O-vacancy defect near the interface between SiO2 and Si(001), 1.3 Å into the amorphous SiO2 from interface 1, total charge +1, reaction: Si-H-Si → Si-Si + H on a nearby anion
functional: r2SCAN
remark: one path at one site in one model; the products have a lower arrangement; not checked against measurements
E_a,rev: 1.44 eV
reaction energy (negative = exothermic): 0.85 eV

gas-phase reaction Al(CH3CH(CH2)CH3)2(dmap) → AlH(CH3CH(CH2)CH3)(dmap) + CH3C(CH2)CH3, dmap: 1-dimethylamino-2-propoxide
functional: transition-state theory on ωB97M(2)//PBE0-D3(BJ) with Lindemann falloff
remark: the same calculation in ωB97M-V missed its lab check on main-group rates
log10 k (s⁻¹) at 300 °C in 100 Pa N2: -3.3